In2GaAlP4 in Cm, neutral P-on-Ga antisite (site 1 of 2), 32-atom cell, from the pure elements / DFT-PBE (remark: doubtful: it includes the strain energy of another functional's geometry) / formation energy: 2.4 eV
magnesium aluminium oxide spinel, neutral Al-site vacancy (V<sub>Al</sub>), 28-atom host supercell, chemical potentials taken from the elemental phases / DFT-r2SCAN / formation energy: 12.8 eV
tungsten monoboride in C2/c, neutral B-site vacancy (V<sub>B</sub>), 32-atom simulation cell, B-rich chemical potentials / SevenNet-0 (machine-learned potential) / formation energy: 0.6 eV
BiC<sub>2</sub>GaTi<sub>4</sub> in P-6m2, neutral Ga-site vacancy (V<sub>Ga</sub>), 32-atom host supercell, chemical potentials taken from the elemental phases / MACE-MPA-0 (machine-learned potential) / formation energy: 2.2 eV
Ge<sub>5</sub>Si in Cm, neutral Ge on the Si site (Ge<sub>Si</sub>), biaxially strained by +1.5% in the (11-20) plane ({110} in cubic notation), cell of 24 atoms, germanium-rich conditions / revTPSS (remark: doubtful: it includes the strain energy of another functional's geometry) / formation energy: 0.1 eV
Ni6TlAlN2 in P4/mmm, neutral Al vacancy, 40-atom cell, from the pure elements / DFT-PBEsol / formation energy: 2.0 eV
LaH2F in P6/mmm, neutral F vacancy, 32-atom cell, from the pure elements / SevenNet-0 (machine-learned potential) / formation energy: 5.4 eV
zinc-blende GaAs in F-43m, neutral Li interstitial, 32-atom cell, Ga-rich / DFT-PBE (remark: doubtful) / formation energy: 0.2 eV
BrPTi in P3m1, neutral Br on the P site (Br<sub>P</sub>), 27-atom host supercell, chemical potentials taken from the elemental phases / PET-OMat-S (machine-learned potential) (remark: doubtful: it includes the strain energy of another functional's geometry) / formation energy: -1.1 eV
silicon(IV) oxide in Fddd, neutral O-site vacancy (V<sub>O</sub>) (site 2 of 2), 36-atom simulation cell, Si-rich chemical potentials / PET-OMat-S+D3(BJ) (machine-learned potential) / formation energy: 1.2 eV
Be12Ti in C2/m, neutral Be vacancy (12-fold site), 26-atom cell, Be-rich / DFT-r2SCAN (remark: doubtful: it includes the strain energy of another functional's geometry) / formation energy: 1.8 eV
fluorite-type LuH2 in Fm-3m, neutral C interstitial, 24-atom cell, Lu-rich / DFT (LDA) (remark: doubtful: it includes the strain energy of another functional's geometry) / formation energy: 1.3 eV
CHfNNb in R3m, neutral N-site vacancy (V<sub>N</sub>), 28-atom host supercell, chemical potentials taken from the elemental phases / DFT-r2SCAN (remark: doubtful) / formation energy: 2.6 eV
HfZr2N3 in I4/mmm, neutral N vacancy (next to 4 Hf and 2 Zr), 30-atom cell, from the pure elements / PET-OMAD-S (machine-learned potential) / formation energy: 3.4 eV
BiCu in P6<sub>3</sub>/mmc, neutral Bi on the Cu site (Bi<sub>Cu</sub>), 32-atom simulation cell, Bi-rich chemical potentials / MACE-MPA-0 (machine-learned potential) / formation energy: 1.1 eV
Ga<sub>4</sub>S<sub>2</sub>SeTe in P3m1, neutral Te interstitial (Te<sub>i</sub>), 32-atom host supercell, chemical potentials taken from the elemental phases / DFT (LDA) (remark: doubtful: it includes the strain energy of another functional's geometry) / formation energy: 1.7 eV
Nb2VSi6 in C222, neutral Nb-on-V antisite, 36-atom cell, from the pure elements / DFT-PBEsol / formation energy: -0.3 eV
Mo<sub>2</sub>NbS<sub>8</sub>V in P-6m2, neutral Nb on the Mo site (Nb<sub>Mo</sub>), 36-atom host supercell, chemical potentials taken from the elemental phases / rVV10 / formation energy: -0.5 eV
GaMg<sub>2</sub>Ni<sub>3</sub> in R-3m, neutral Mg-site vacancy (V<sub>Mg</sub>), 24-atom host supercell, chemical potentials taken from the elemental phases / vdW-DF-cx (remark: doubtful: it includes the strain energy of another functional's geometry) / formation energy: 2.3 eV
PtSSe in P3m1, neutral F interstitial, 24-atom cell, from the pure elements / PBE+D3(BJ) / formation energy: -1.0 eV
HfTiN2 in C2, neutral Ti vacancy (site 1 of 3), 36-atom cell, from the pure elements / MACE-MPA-0 (machine-learned potential) / formation energy: 2.6 eV
InN<sub>4</sub>Sc<sub>2</sub>Y in Pmm2, neutral Sc on the Y site (Sc<sub>Y</sub>), +2% biaxial epitaxial strain on (001) (ordered-phase indexing), 32-atom simulation cell, elemental phases as reference / DFT-PBEsol / formation energy: -0.2 eV
ferroelectric LiNbO3 in R3c, neutral Li-on-Nb antisite, 40-atom cell, from the pure elements / MACE-MPA-0 (machine-learned potential) / formation energy: 10.8 eV
B2 ruthenium monoaluminide in Pm-3m, neutral Ru on the Al site (Ru<sub>Al</sub>), 32-atom simulation cell, Al-rich chemical potentials / DFT-PBEsol / formation energy: 3.6 eV
TiPtSe2Te2 in Pm, neutral Ti interstitial, 24-atom cell, from the pure elements / PBE+D3(BJ) / formation energy: -0.8 eV
Al<sub>2</sub>AsSb in R3m, neutral Al on the As site (Al<sub>As</sub>), 28-atom host supercell, chemical potentials taken from the elemental phases / DFT-PBE / formation energy: 3.0 eV
C14 zirconium dialuminide, neutral Al-site vacancy (V<sub>Al</sub>) (site 2 of 2), 36-atom simulation cell, Al-rich chemical potentials / DFT-PBEsol / formation energy: 2.2 eV
molybdenum monophosphide in P3m1, neutral Mo-site vacancy (V<sub>Mo</sub>), 36-atom simulation cell, Mo-rich chemical potentials / PET-OMAD-S (machine-learned potential) / formation energy: 2.0 eV
CdSeTeZn in P3m1, neutral Se-site vacancy (V<sub>Se</sub>), 36-atom host supercell, chemical potentials taken from the elemental phases / PET-OMat-S (machine-learned potential) / formation energy: 2.7 eV
pyrite-type PtSb2 in Pa-3, neutral N interstitial, 24-atom cell, Sb-rich / DFT-PBE / formation energy: 3.5 eV
ScIn3Al2N6 in P3m1, neutral Al-on-In antisite (site 3 of 3), 36-atom cell, from the pure elements / DFT-PBE / formation energy: -3.2 eV
GeN<sub>4</sub>SiSn in Pm, neutral Sn on the Ge site (Sn<sub>Ge</sub>) (site 1 of 2), 28-atom host supercell, chemical potentials taken from the elemental phases / PBE+D3 (remark: doubtful: it includes the strain energy of another functional's geometry) / formation energy: 1.2 eV